{"formula": "(001)-oriented anti-rutile NTi2 surface", "case": "7.5-Å-thick slab", "xc": "DFT-LDA", "remark": "doubtful: it includes the strain energy of another functional's geometry", "surface energy [J/m2]": 3.2}
{"formula": "CrGeMoSi", "sg": "P2_1", "xc": "GGA-PBE", "formation enthalpy [eV/atom]": -0.2}
{"formula": "(0001)-oriented corundum-type Ga2O3 surface", "case": "9.1-Å-thick slab", "xc": "PET-MAD-S 1.6 (machine-learned potential)", "surface energy [J/m2]": 1.2}
{"formula": "MgZnSnGeO6", "sg": "R3", "xc": "GGA-PBEsol", "crystallographic density D_x [g/cm³]": 5.924, "average nearest-neighbor distance ⟨d_NN⟩ [angstrom]": 1.953, "lattice parameter along the a axis [angstrom]": 5.137, "c-axis lattice parameter [angstrom]": 13.88, "mean Ge–neighbor distance (6 nearest neighbors) [angstrom]": 1.925, "mean Sn–neighbor distance (6 nearest neighbors) [angstrom]": 2.080}